{"compound": "amorphous HfO₂ surface with an OH density of 6.7 nm⁻²", "system": "inhibitor layer of butylsilane (bound by SiH3(nBu) + H* → SiC4H11* + H2), 1.19 nm² periodic slab model", "method": "optB88-vdW//r²SCAN+rVV10", "remark": "r2SCAN+rVV10 missed its lab check on layers' densities and losses; one patch of a glass that a learned potential made; this layer may not form", "reaction energy per added molecule (from 0 to 0.8 per nm²) [eV]": -1.68}
{"compound": "clean Ru(10-10)", "system": "inhibitor layer of butanethiol (bound by BuSH → C4H9S* + ½ H2), 0.92 nm² periodic slab model", "method": "RPBE//r²SCAN+rVV10", "remark": "r2SCAN+rVV10 missed its lab check on layers' densities and losses; its electronic state is in doubt", "reaction energy per added molecule (from 0 to 1.1 per nm²) [eV]": -1.19}
{"compound": "TiN(111) + 1 ML O (next-layer N sites) + 1/3 ML H (on O)", "system": "inhibitor layer of 3-hexyne (bound by hexyne + H* → C6H11*), 1.62 nm² periodic slab model", "method": "r²SCAN+rVV10", "remark": "this method missed its lab check on layers' densities and losses", "reaction energy per added molecule (from 0 to 0.6 per nm²) [eV]": -1.43}